Computed values

gas-phase dissociative electron attachment e⁻ + Sr(C5Me5)2 → Sr(C5Me5) + C5Me5⁻ by r²SCAN-D4//ωB97X-D3(BJ) (remark: not checked against measurements) => 0 K thermochemical limit for the reaction 1.97 eV